1. Zr6Ti4Al3Sb3 [P-62m]: DFT (r2SCAN) 5s orbital population per Sb atom (occupied states) 1.4, centroid of the occupied Sb 5s PDOS (EF = 0) -10.56 eV, 5p orbital population per Sb atom (occupied states) 3.6, centroid of the occupied Sb 5p PDOS (EF = 0) -3.89 eV